Calculated properties

* Fe (Im-3m), cleavage through a sheet of Sb on Fe sites in the (110) plane, 4.55 Sb per nm² or 1 per 4 primitive cells of the plane, neutral cell, cut between atomic planes 1.97 Å apart: r2SCAN on rescaled PBEsol geometries (remark: not checked against measurements) rigid ΔW_sep per Sb atom (doped minus pure crystal) -1.59 eV, rigid-block cohesive strength estimated at the separation of maximum traction in PBEsol 27.9 GPa, relative change in peak traction with respect to the pure crystal, estimated at the PBEsol peak opening -15.6 %